| formula | space group | system | theory | result |
|---|---|---|---|---|
| AsLiSr | #62 | at 300 K | r²SCAN | lattice thermal conductivity κL 2.5 W/(m K); monoisotopic lattice thermal conductivity 2.5 W/(m K); lattice thermal conductivity κL for 100 nm grains 2.0 W/(m K); lattice thermal diffusivity (D_lat) 1.5 mm²/s; isochoric heat capacity per unit volume 1.65 MJ/(m³ K); heat-capacity-weighted relative anharmonic linewidth (% of phonon frequency) 2.2 |
| FeRhTeO6 | P42nm | - | r2SCAN+U | average volume per atom 10.9 Å3/atom |